DFT results

Within r²SCAN, BAs in F4̄3m (under a constant hydrostatic tension of 2 GPa, in shear on (111) along [11-2], other stresses relaxed, stress and strain counted from the hydrostatic state) is found to have a shortest B–As bond length at peak stress among bonds present in the unstrained crystal of 2.04 Å and a max. B-As interatomic distance at max. stress (zero-strain neighbor list) of 2.24 Å.